Calculated properties

mBEEF predicts that cubic Cs2SrCdCl6 [Fm-3m] (ε_biax = +0.8% in the (110) plane) has an energy relative to the unstrained structure of 0.459 meV/atom and a mean in-plane normal stress in the tension-positive convention of 0.351 GPa.
TPSS gives orthorhombic ZrGeO4 [Cmmm] (ε_biax = -0.75% in the (010) plane) an energy relative to the unstrained structure of 2.859 meV/atom and a mean in-plane normal stress in the tension-positive convention of -4.995 GPa.
HSE06 hybrid DFT predicts that cubic MnAl [Pm-3m] (ε_biax = -1.6% in the (110) plane) (remark: doubtful) has an energy relative to the unstrained structure of 6.447 meV/atom.
DFT (PBEsol) gives tetragonal ordered Mg0.5Cd0.25Zn0.25Se [P-4m2] (ε_biax = +1% in the (110) plane) an energy relative to the unstrained structure of 0.756 meV/atom and a mean in-plane normal stress in the tension-positive convention of 0.468 GPa.
r2SCAN meta-GGA predicts that orthorhombic AgC2N3 [Pnma] (-2% uniaxial deformation along [001]) has an energy relative to the unstrained structure of 0.251 meV/atom and a uniaxial tensile stress (negative in compression) of -0.234 GPa.
PBEsol+D3(BJ) predicts that orthorhombic Cs3H2F [Immm] (ε_biax = -0.75% in the (001) plane) has an energy relative to the unstrained structure of 0.317 meV/atom and a mean in-plane normal stress in the tension-positive convention of -0.262 GPa.
r2SCAN meta-GGA gives trigonal Mg2CdZn3Te6 [P3m1] (ε_biax = +2.4% in the (0001) plane) an energy relative to the unstrained structure of 8.878 meV/atom and a mean in-plane normal stress in the tension-positive convention of 1.831 GPa.
r2SCAN meta-GGA predicts that orthorhombic Zn3MoN4 [Pmn21] ((001) biaxial strain, ε∥ = -3%, ε⊥ = 0) (remark: doubtful: two programs disagree under PBEsol) has an energy relative to the unstrained structure of 27.02 meV/atom.